* In5P3As2 (Cm): PET-OMat-S (machine-learned potential) ΔH_f -0.23 eV/atom
* InSc2N3 (P-3m1): DFT (PBEsol) (remark: doubtful: it includes the strain energy of another functional's geometry) ΔH_f -1.32 eV/atom
* AgInO (P4/mmm): DFT (PBEsol) ΔH_f -0.26 eV/atom
* yttrium orthoaluminate (YAlO3) (R32): DFT (LDA) (remark: doubtful: it includes the strain energy of another functional's geometry) ΔH_f -3.44 eV/atom [experiment: YAlO3 (perovskite, Pnma): formation enthalpy -1813.4 kJ/mol (298 K)]
* PbSn4Se5 (I4/mmm): DFT (PBEsol) ΔH_f -0.47 eV/atom
* BiHgAg2 (F-43m): PET-MAD-S 1.6 (machine-learned potential) ΔH_f 0.21 eV/atom
* Al2Ga3InP6 (P3m1): DFT (PBEsol) ΔH_f -0.40 eV/atom
* ZnCdTe2 (P3m1): PBEsol+D3(BJ) ΔH_f -0.17 eV/atom